Computed values

DFT-PBE predicts that tetragonal CsFe$_{2}$SiAs (space group I4mm, No. 107) has a magnetic moment of 0.5 μB/atom.
vdW-DF2 gives a sheet of CrI3 a magnetic moment of 0.8 μB/atom.
DFT-PBE predicts that tetragonal V$_{2}$CoNiSi$_{2}$ (space group P$\bar{4}$m2, No. 115) has a magnetic moment of 0.1 μB/atom.
DFT (LDA) gives a two-dimensional crystal of Ni$_{2}$Ga$_{2}$S$_{4}$BrCl$_{3}$ a magnetic moment of 0.0 μB/atom.
DFT-PBEsol predicts that a cubic Fe$_{3}$Sn(110) slab (space group Fm$\bar{3}$m, No. 225) (slab thickness = 4.2 Å) has a magnetic moment of 1.8 μB/atom.
DFT-PBEsol predicts that the (11-20) surface of CrFeTe2 (space group P-3m1) (6.0 Å film) (remark: doubtful) has a magnetic moment of 1.2 μB/atom.
DFT-r2SCAN predicts that dhcp cobalt metal has a magnetic moment of 1.8 μB/atom. As measured, Co (fcc, Fm-3m) has a saturation moment per atom of 1.7 μB (bulk phase value).
DFT (LDA) gives CoNiAg2Cu4 (space group Pm) a magnetic moment of 0.2 μB/atom.
DFT (LDA) gives a monoclinic MnCoGe$_{2}$(100) slab (space group C2/m, No. 12) (slab thickness = 5.5 Å) a magnetic moment of 0.8 μB/atom.
vdW-DF-cx gives cubic FeCo$_{3}$ (space group Pm$\bar{3}$m, No. 221) a magnetic moment of 1.8 μB/atom.
DFT-PBEsol predicts that a film, in (110) orientation, of NiFe (~9 Å thick ({100} of the parent cubic lattice), outermost Fe replaced by Ru) has a magnetic moment of 1.3 μB/atom.
DFT-PBE predicts that the (11$\bar{2}$0) surface plane of rhombohedral FePd (iron palladium) (space group R$\bar{3}$m, No. 166) (slab thickness = 6.8 Å) has a magnetic moment of 1.7 μB/atom.